Computed values

crystal & space group & case & theory & E$_{surf}$ [J/m²] \\
\hline
AgZnAuI4 & I-4 & (102) surface & r2SCAN & 0.07 \\